DFT results

| Crystal | System | Method | Remark | Result |
|---|---|---|---|---|
| bare W(100) | one impact of a neutral 15 eV He atom, incident along the normal, on a line that passes 1.29 Å from W at the top and 1.64 Å from W at the top, slab at 0 K, at the moment of the greatest force on the projectile | r2SCAN molecular dynamics | one trajectory, not a mean | force on the incident particle 40.1 eV/Å; distance from the impinging particle to its closest tungsten neighbor 1.19 angstrom; depth of the projectile relative to the highest host atom (positive below, negative above) 0.10 angstrom; kinetic energy E_kin of the bombarding particle 1.30 eV |
| Cl-passivated 2×1 Si(100) surface with each dimer atom capped by a single Cl | one impact of a neutral 25 eV Ar atom, incident along the normal, on a line that passes 1.91 Å from Si 1.2 Å below the top and 0.14 Å from Si 2.5 Å below the top, slab at 0 K, at the moment of the greatest force on the projectile | r2SCAN molecular dynamics | one trajectory, not a mean | force on the incident particle 26.2 eV/Å; distance from the impinging particle to its closest silicon neighbor 1.61 angstrom; kinetic energy E_kin of the bombarding particle 5.46 eV |